Q: What does DFT-PBEsol give for indium gallium aluminum arsenide (In2GaAlAs4) (Cm)?
A: The average bond length from As to its 4 closest atoms is 2.547 Å.

Task: estimate the DFT-PBEsol result for AlAs2Ga2InP2 (Pm) ((3,3) superlattice).
Answer: average bond length from As to its 4 closest atoms 2.480 Å and average bond length from P to its 4 closest atoms 2.431 Å

Task: estimate the DFT-PBEsol result for AsIn4N2Sb (Pmm2) ((2,2) superlattice).
Answer: average bond length from As to its 4 closest atoms 2.588 Å

Q: What does DFT-PBE give for AlAs2GaIn2Sb2 (Pm) ((1,1) superlattice)?
A: The average bond length from As to its 4 closest atoms is 2.611 Å and the average bond length from Sb to its 4 closest atoms is 2.767 Å.